Simulation summary

formula & space group & case & theory & conduction band minimum below the vacuum level [eV] & measured \\
\hline
CuAu-I Ga0.5Al0.5As(112) slab & - & top layer GaAlAs2, then GaAlAs2, from the bulk band edges & r²SCAN & 3.9 & - \\
ordered In0.5GaAl0.5O3(100) slab & C2/c & top layer Ga, then O, from the bulk band edges & HSE06 & 4.7 & - \\
MnInF3(010) slab & P-1 & top layer 2 F, then Mn, from the bulk band edges & HSE06 & 2.4 & - \\
BaPdF5(100) slab & C2/c & top layer F, then F and BaPdF, from the bulk band edges & HSE06 & 6.1 & - \\
ordered Hg0.5Cd0.5Te(010) slab & Pmn2_1 & top layer half a layer of HgTe, then CdTe, from the bulk band edges & HSE06 & 5.0 & - \\
Sr3Ga2O6(103) slab & I4/mmm & top layer 2 O, then Ga and Sr, from the bulk band edges & HSE06 & 2.7 & - \\
ZnSn2O5 & Cmcm & (110) surface, ending in 2 O over O, from the bulk band edges & r²SCAN & 5.0 & - \\
K4P2S6·4H2O & P21/c & (010) surface, ending in K over KS, from the bulk band edges & HSE06 & 1.1 & - \\
BiN2F3(012) slab & P2_1/m & top layer Bi, then NF, from the bulk band edges & r2SCAN+rVV10 & 2.2 & - \\
C6H2Cl4InN2S4 & Cmcm & (001) surface, ending in 0.5 Cl (out of S2Cl) over half a plane of InCl2, N, S2Cl0.5 (out of S2Cl), 2 C, C2H2, 2 C and S2Cl, from the bulk band edges & HSE06 & 6.0 & - \\
Ba2LaBiO6 & C2/m & (100) surface, ending in 2 O over LaBi, from the bulk band edges & HSE06 & 2.4 & - \\
MgCd2ZnSe4 & I-4 & (102) surface, ending in MgCd2ZnSe3 over Se, from the bulk band edges & HSE06 & 4.2 & - \\
La2MgO4(010) slab & Cmce & top layer O, then La, from the bulk band edges & r²SCAN & 0.9 & - \\
ordered Cd0.5Zn0.5Se(010) slab & Pmn2_1 & top layer CdSe, then CdSe, from the bulk band edges & r2SCAN+rVV10 & 4.5 & - \\
CsUVO6(100) slab & P2_1/c & top layer Cs, then O, from the bulk band edges & HSE06 & 1.6 & - \\
Ag3InAl2Se6 & I-4 & (110) surface, ending in 3 Se over Ag3In2Al, from the bulk band edges & HSE06 & 4.4 & - \\
In6MoO12(10-11) slab & R-3 & top layer InO2, then In, from the bulk band edges & r²SCAN & 4.4 & - \\
C2H5KN3O3PS2(001) slab & P-1 & top layer H, then HS, from the bulk band edges & r2SCAN+rVV10 & 1.9 & - \\
Rb2U2O7 (rubidium diuranate) & P2_1/c & (010) face, top layer 2 O, then RbUO, from the bulk band edges & r²SCAN & 2.3 & - \\
delta-tungstic oxide(010) slab & - & top layer 2 O, then W2O4, from the bulk band edges & r²SCAN & 6.0 & WO3 (P21/c): electron affinity = 6.4 eV \\
Sr(N3)2 & Fddd & (001) surface, ending in half a plane of N over Sr, from the bulk band edges & r²SCAN & 3.5 & - \\
Cu2ZnGeSe4 (CZGeSe) & I-4 & (110) face, top layer CuGeSe2, then CuZnSe2, from the bulk band edges & r²SCAN & 4.8 & - \\
CaCuF4(101) slab & I4/mcm & top layer F, then Cu, from the bulk band edges & r²SCAN & 5.1 & - \\
Bi4Sb2S9(11-1) slab & C2/c & top layer half a layer of Bi2S2, then S, from the bulk band edges & HSE06 & 3.6 & - \\